Computed values

Ni3N (P6322, #182), point defect Sn_Ni, on 1 of 18 sublattice sites by DFT-PBEsol → ΔE_sub 1.6 eV